rutile-phase TiO₂, (100) film clamped to the lattice of IrO2, space group Pnn2, the ideal rutile cell's axes
functional: PBEsol on r²SCAN+rVV10 geometries
remark: this method missed its lab check
a-axis high-frequency permittivity ε∞: 7.41
b-axis optical permittivity: 7.30
optical dielectric constant along the c axis: 7.39

rutile-phase TiO₂, (001) epilayer with -1% strain along both in-plane directions, space group P42/mnm, axes as in undistorted rutile, ordered a ≤ b
functional: DFT (LDA)
remark: the same calculation in PBEsol on the r2SCAN+rVV10 structure missed its lab check
a-axis high-frequency permittivity ε∞: 7.54
b-axis optical permittivity: 7.54
optical dielectric constant along the c axis: 8.80

rutile-type TiO₂ with 2 substitutional Al on the Ti sublattice and 1 vacancy on the O sublattice per 8-formula-unit cell, most energetically favorable configuration examined, (001) film with +1% biaxial misfit strain, symmetry Cm, ideal rutile parent-cell axes a ≤ b
functional: DFT-PBEsol
remark: the same calculation in PBEsol on the r2SCAN+rVV10 structure missed its lab check
a-axis high-frequency permittivity ε∞: 5.41
b-axis optical permittivity: 5.41
optical dielectric constant along the c axis: 6.43

SrHfO₃ in its perovskite form, epitaxial (110) film, in-plane biaxial strain of -2%, orthorhombic Pnma, pseudocubic cell with a ≤ b
functional: DFT-PBEsol
remark: the same calculation in PBEsol on the r2SCAN+rVV10 structure missed its lab check
a-axis high-frequency permittivity ε∞: 4.46
b-axis optical permittivity: 4.46
optical dielectric constant along the c axis: 4.41

perovskite CaTiO₃ with 2 Nb substituting for Ti and 1 Ca vacancy per 8 formula units, stress-free P1 cell, most stable ordering found, pseudocubic frame with a ≤ b ≤ c
functional: DFT-PBEsol
remark: the same calculation in PBEsol on the r2SCAN+rVV10 structure missed its lab check
a-axis high-frequency permittivity ε∞: 6.07
b-axis optical permittivity: 5.91
optical dielectric constant along the c axis: 5.97

perovskite SrHfO3 with 2 Ba for Sr in 8 formula units, one quasi-random cell, stress-free, space group P21/m, pseudocubic axes a ≤ b ≤ c
functional: PBEsol on r²SCAN+rVV10 geometries
remark: this method missed its lab check
a-axis high-frequency permittivity ε∞: 4.50
b-axis optical permittivity: 4.50
optical dielectric constant along the c axis: 4.55

perovskite SrTiO₃ with 1 Y and 1 Ta both substituting for Ti per 8 formula units, stress-free P1 cell, most stable ordering found, pseudocubic frame with a ≤ b ≤ c
functional: PBEsol on r²SCAN+rVV10 geometries
remark: this method missed its lab check
a-axis high-frequency permittivity ε∞: 5.47
b-axis optical permittivity: 5.46
optical dielectric constant along the c axis: 5.24

a (111) superlattice of perovskite SrTiO3 and SrSnO3, 1 and 1 cation planes in turn, stress-free, space group P21/c, pseudocubic axes a ≤ b ≤ c
functional: DFT (LDA)
remark: the same calculation in PBEsol on the r2SCAN+rVV10 structure missed its lab check
a-axis high-frequency permittivity ε∞: 4.96
b-axis optical permittivity: 4.98
optical dielectric constant along the c axis: 4.98

anatase TiO₂/ZrO₂ (001) superlattice, 3 and 1 cation planes in turn, stress-free, space group C2, the ideal anatase cell's axes a ≤ b
functional: PBEsol on r²SCAN+rVV10 geometries
remark: this method missed its lab check; its symmetry isn't settled
a-axis high-frequency permittivity ε∞: 6.14
b-axis optical permittivity: 6.14
optical dielectric constant along the c axis: 5.57

Ca-substituted anatase TiO₂ with 1 Ca on the Ti sublattice and 1 vacancy on the O sublattice per 8 f.u., lowest in energy of the configurations sampled, Cm structure relaxed to zero stress, undistorted anatase axes a ≤ b
functional: DFT-PBEsol
remark: the same calculation in PBEsol on the r2SCAN+rVV10 structure missed its lab check; the anatase cell is probably only metastable
a-axis high-frequency permittivity ε∞: 6.00
b-axis optical permittivity: 5.27
optical dielectric constant along the c axis: 5.54

SrZrO₃ in its perovskite form, epitaxial (110) film, in-plane biaxial strain of +2%, orthorhombic Pnma, pseudocubic cell with a ≤ b
functional: PBEsol on r²SCAN+rVV10 geometries
remark: this method missed its lab check
a-axis high-frequency permittivity ε∞: 4.68
b-axis optical permittivity: 4.68
optical dielectric constant along the c axis: 4.66

rutile TiO2 with 2 In for Ti and 1 O vacancy in 8 formula units, lowest arrangement found, stress-free, space group Imm2, the ideal rutile cell's axes a ≤ b
functional: DFT (LDA)
remark: the same calculation in PBEsol on the r2SCAN+rVV10 structure missed its lab check
a-axis high-frequency permittivity ε∞: 5.72
b-axis optical permittivity: 5.72
optical dielectric constant along the c axis: 6.35